Simulation summary

formula, symmetry, system, method, ΔE_sub [eV]
La2PtN2, I4/mmm, "As substituting for N, 1 in 10", PET-OMat-S (machine-learned potential), 1.68